First-principles data

Within r2SCAN meta-GGA, AsBiSb2Y4 [Cmmm] is found to have an average nearest-neighbor distance around Bi (CN = 6) of 3.163 Å.
CuNi2Zn [C2/m] (in the unit cell of Ir2CuZn) was studied in r2SCAN meta-GGA, where its net spin moment equals 0.2 μB per atom.